First-principles data

[DFT (PBEsol)] Sn5C4Ge (R3m), at 10 GPa: length of lattice vector a = 3.524 Å, unit-cell parameter c = 46.08 Å, D_calc = 7.179 g/cm^3, ⟨dNN⟩ = 2.178 Å, distance from tin to the closest atom in its first coordination shell = 2.132 Å, d_max from Sn to its first coordination shell = 2.150 Å
[DFT (PBE)] silver tellurite (C2/m, no. 12), -3% uniaxial strain along [100], other dimensions held: electron band mass = 0.87 m_0
[DFT (PBEsol)] GeZrO3 (Amm2, no. 38): lowest zone-center optical phonon frequency (negative if imaginary) = -209.2 cm⁻¹
[Stillinger-Weber (force field)] CdZn2S2Se (I-4m2), -1% uniaxial strain along [100]: energy difference ΔE with respect to the unstrained lattice = 0.672 meV atom⁻¹, uniaxial stress σ (positive in tension) = -0.966 GPa